Computed values

Crystal, Space group, Case, Theory, Remark, Spin polarisation near the Fermi level [%]
FeZn2, Cmcm, "(001) surface, 6.3 Å film", r2SCAN meta-GGA, doubtful, -53.55